First-principles data

DFT (PBEsol) gives the (10-10) surface of U2Ni3Al (P63/mmc) (13.4 Å film) a mean nearest-neighbor separation of 2.478 Å, a separation of the film's two opposite outermost atomic planes of 11.92 Å and a shortest interatomic distance of 2.362 Å.
HISS predicts that In4NP3(11-20) (P3m1, no. 156) (8.0 Å film) has a theoretical band gap E_g of 1.9 eV.